Q: What does r2SCAN with spin–orbit coupling give for hole-type charge carriers in Ba₃SnP₃ (barium tin phosphide) (P2₁/c) (remark: The undoped crystal's own electrons and holes change the coefficient by 10 μV/K or more up to 10¹⁸ per cm³ at 900 K, and the second set's often at heavier doping and lower temperature too. Those values hang on the gap, and on giving electrons and holes the same relaxation time. r2SCAN usually makes a gap too narrow. HSE06 gives these bands a gap of 1.37 eV)?
A: The S (300 K, doping 1e+21 cm⁻³) is 29 uV/K.

Q: What does HSE06 with spin–orbit coupling give for electrons in La3Si3Cl2 (C2/m)?
A: The S (300 K, doping 1e+18 cm⁻³) is -2 uV/K, the S (300 K, doping 1e+19 cm⁻³) is -2 uV/K and the S (300 K, doping 1e+20 cm⁻³) is -2 uV/K.

Q: What does HSE06 with spin–orbit coupling give for n-type carriers in AsTeSe₃ (P2₁/m)?
A: The S (300 K, doping 1e+18 cm⁻³) is 3 uV/K, the S (300 K, doping 1e+19 cm⁻³) is 3 uV/K and the S (300 K, doping 1e+20 cm⁻³) is 4 uV/K.

Q: What does HSE06 with spin–orbit coupling give for holes in CuHg2GaTe4 (I-42m)?
A: The S (300 K, doping 1e+18 cm⁻³) is 331 uV/K, the S (300 K, doping 1e+19 cm⁻³) is 186 uV/K, the S (300 K, doping 1e+20 cm⁻³) is 91 uV/K and the S (300 K, doping 1e+21 cm⁻³) is 25 uV/K.

Task: estimate the HSE06 with spin–orbit coupling result for n-type carriers in BaSc₂Si₃O₁₀ (P2₁/m) (remark: The electrons are so heavy that they may hop rather than move in bands, which the calculation assumes).
Answer: S (300 K, doping 1e+18 cm⁻³) -781 uV/K, S (300 K, doping 1e+19 cm⁻³) -583 uV/K, S (300 K, doping 1e+20 cm⁻³) -385 uV/K and S (300 K, doping 1e+21 cm⁻³) -193 uV/K

Task: estimate the HSE06 with spin–orbit coupling result for electrons in 51R-SiC (R3m).
Answer: S (300 K, doping 1e+18 cm⁻³) -520 uV/K, S (300 K, doping 1e+19 cm⁻³) -324 uV/K, S (300 K, doping 1e+20 cm⁻³) -146 uV/K and S (300 K, doping 1e+21 cm⁻³) -38 uV/K

Q: What does r2SCAN with spin–orbit coupling give for n-type carriers in Sr₂Te₃O₈ (C2/c)?
A: The S (300 K, doping 1e+21 cm⁻³) is -75 uV/K.

Q: What does r2SCAN with spin–orbit coupling give for electrons in Ca2Bi2O5 (P-1)?
A: The S (300 K, doping 1e+21 cm⁻³) is -28 uV/K.

Task: estimate the r2SCAN with spin–orbit coupling result for hole-type charge carriers in AgCu₃In₄Te₈ (silver copper indium telluride) (P1) (remark: The undoped crystal's own electrons and holes change the coefficient by 10 μV/K or more up to 10¹⁸ per cm³ at 600 K and up to 10¹⁹ at 900 K, and the second set's often at heavier doping and lower temperature too. Those values, of which some even have their sign reversed, hang on the gap, and on giving electrons and holes the same relaxation time. r2SCAN usually makes a gap too narrow. HSE06 gives these bands a gap of 0.75 eV).
Answer: S (300 K, doping 1e+21 cm⁻³) 27 uV/K

Task: estimate the r2SCAN with spin–orbit coupling result for holes in Ta2PtSe7 (C2/m) (remark: The undoped crystal's own electrons and holes change the coefficient by 10 μV/K or more up to 10²⁰ per cm³ at 300 K, up to 10²¹ at 600 K and up to 10²¹ at 900 K, and the second set's often at heavier doping and lower temperature too. Those values, of which some even have their sign reversed, hang on the overlap, and on giving electrons and holes the same relaxation time. r2SCAN can close a real gap).
Answer: S (300 K, doping 1e+18 cm⁻³) -7 uV/K and S (300 K, doping 1e+19 cm⁻³) -8 uV/K

Task: estimate the r2SCAN with spin–orbit coupling result for hole-type charge carriers in low-temperature germanium(IV) sulfide (Fdd2) (remark: The holes are so heavy that they may hop rather than move in bands, which the calculation assumes).
Answer: S (300 K, doping 1e+18 cm⁻³) 753 uV/K, S (300 K, doping 1e+19 cm⁻³) 554 uV/K, S (300 K, doping 1e+20 cm⁻³) 357 uV/K and S (300 K, doping 1e+21 cm⁻³) 168 uV/K

Task: estimate the HSE06 with spin–orbit coupling result for hole-type charge carriers in Y₃Rh₉Sn₃Si₂ (yttrium rhodium tin silicide) (P6̄2m).
Answer: S (300 K, doping 1e+18 cm⁻³) -4 uV/K, S (300 K, doping 1e+19 cm⁻³) -4 uV/K and S (300 K, doping 1e+20 cm⁻³) -3 uV/K

Task: estimate the HSE06 with spin–orbit coupling result for n-type carriers in calcium peroxide (I4/mmm).
Answer: S (300 K, doping 1e+18 cm⁻³) -477 uV/K, S (300 K, doping 1e+19 cm⁻³) -282 uV/K, S (300 K, doping 1e+20 cm⁻³) -124 uV/K and S (300 K, doping 1e+21 cm⁻³) -72 uV/K

Q: What does HSE06 with spin–orbit coupling give for electrons in YAg2ScO4 (P-3m1)?
A: The S (300 K, doping 1e+21 cm⁻³) is -30 uV/K.

Q: What does r2SCAN with spin–orbit coupling give for hole-type charge carriers in ZrCuGeAs (P4/nmm) (remark: The undoped crystal's own electrons and holes change the coefficient by 10 μV/K or more up to 10²¹ per cm³ at 300 K, up to 10²¹ at 600 K and up to 10²¹ at 900 K, and the second set's often at heavier doping and lower temperature too. Those values, of which some even have their sign reversed, hang on the overlap, and on giving electrons and holes the same relaxation time. r2SCAN can close a real gap)?
A: The S (300 K, doping 1e+20 cm⁻³) is -9 uV/K.

Task: estimate the HSE06 with spin–orbit coupling result for hole-type charge carriers in indium monosulfide (P6₃/mmc).
Answer: S (300 K, doping 1e+21 cm⁻³) 32 uV/K

Q: What does HSE06 with spin–orbit coupling give for n-type carriers in Sr₂ScInS₅ (strontium scandium indium sulfide) (Cmc2₁)?
A: The S (300 K, doping 1e+21 cm⁻³) is -26 uV/K.

Task: estimate the HSE06 with spin–orbit coupling result for holes in HgCdTeS (R3m).
Answer: S (300 K, doping 1e+18 cm⁻³) 111 uV/K and S (300 K, doping 1e+19 cm⁻³) 158 uV/K

Q: What does r2SCAN with spin–orbit coupling give for hole-type charge carriers in Ba₂ZnZrS₅ (barium zinc zirconium sulfide) (Cmc2₁) (remark: The undoped crystal's own electrons and holes change the coefficient by 10 μV/K or more up to 10¹⁸ per cm³ at 900 K, and the second set's often at heavier doping and lower temperature too. Those values hang on the gap, and on giving electrons and holes the same relaxation time. r2SCAN usually makes a gap too narrow. HSE06 gives these bands a gap of 1.78 eV)?
A: The S (300 K, doping 1e+21 cm⁻³) is 67 uV/K.

Task: estimate the HSE06 with spin–orbit coupling result for hole-type charge carriers in TiFe₄Si₃ (titanium iron silicide) (P4/mmm).
Answer: S (300 K, doping 1e+21 cm⁻³) 39 uV/K

Task: estimate the HSE06 with spin–orbit coupling result for holes in HfP2 (Pnma).
Answer: S (300 K, doping 1e+19 cm⁻³) 2 uV/K and S (300 K, doping 1e+21 cm⁻³) 7 uV/K

Task: estimate the r2SCAN with spin–orbit coupling result for holes in Ge3Si2O(PO4)6 (P-31c) (remark: The holes are so heavy that they may hop rather than move in bands, which the calculation assumes).
Answer: S (300 K, doping 1e+21 cm⁻³) 155 uV/K

Task: estimate the HSE06 with spin–orbit coupling result for holes in O1-NiO2 (P-3m1).
Answer: S (300 K, doping 1e+18 cm⁻³) 751 uV/K, S (300 K, doping 1e+19 cm⁻³) 552 uV/K, S (300 K, doping 1e+20 cm⁻³) 354 uV/K and S (300 K, doping 1e+21 cm⁻³) 158 uV/K

Task: estimate the r2SCAN with spin–orbit coupling result for hole-type charge carriers in HgGa₄As₄Se (R3m) (remark: The undoped crystal's own electrons and holes change the coefficient by 10 μV/K or more up to 10¹⁸ per cm³ at 600 K and up to 10¹⁹ at 900 K, and the second set's often at heavier doping and lower temperature too. Those values, of which some even have their sign reversed, hang on the gap, and on giving electrons and holes the same relaxation time. r2SCAN usually makes a gap too narrow. HSE06 gives these bands a gap of 0.90 eV).
Answer: S (300 K, doping 1e+21 cm⁻³) 37 uV/K